DFT results

DFT-PBEsol gives rhombohedral TiCo2Al2 (R3m) a formation energy of -0.17 eV/atom. HISS+SOC predicts that tetragonal Be4CdTe5 (I-4m2) has a computed smallest direct gap of 2.440 eV.